formula, case, theory, length of the W–Br bond that is cleaved in the reaction [Å], Mayer bond order of the W–Br bond broken in the reaction, length of the H–F bond that is cleaved in the reaction [Å], Mayer bond order of the H–F bond broken in the reaction, W–F separation for the bond created by the reaction [Å], tungsten-fluorine bond order from Mayer analysis for the bond that the reaction forms
product complex for the gas-phase protonolysis reaction WBr4F + HF → WBr3F2 + HBr, doublet, ωB97X-D3(BJ), 2.78, 0.36, 3.45, 0.00, 1.83, 1.09